Q: What does DFT-r2SCAN give for an O atom (bonded to 2 In and 1 Ga; 3.26 Å from the defect) at interstitial H (charge -1; as H on metal; nearest metals In at 1.8 Å, Zn at 2.5 Å, Ga at 2.9 Å, In at 3.1 Å and Ga at 3.1 Å) in amorphous InGaZnO4 quenched at 3 K/ps (remark: such values missed their lab check; a learned potential made the glass; usually not the lowest form at this charge; includes a lasting rearrangement of the glass)?
A: The electric quadrupole coupling constant C_Q of the O-17 nucleus is 5.01 MHz and the EFG tensor asymmetry is 0.08.

Task: estimate the LAK on r2SCAN geometries result for an O atom (bonded to 3 In and 1 Zn; 3.72 Å from the defect) at an O vacancy holding one H (charge +1; as H on metal; the missing O was bonded to 3 In and 1 Zn; nearest metals In at 1.8 Å, Zn at 2.0 Å, In at 2.2 Å, Ga at 3.5 Å and Zn at 3.7 Å) in amorphous In-Ga-Zn oxide (In:Ga:Zn = 2:1:2) (remark: such values missed their lab check; a learned potential made the glass; includes a lasting rearrangement of the glass; the sign means little, as η is near 1).
Answer: electric quadrupole coupling constant C_Q of the O-17 nucleus -1.38 MHz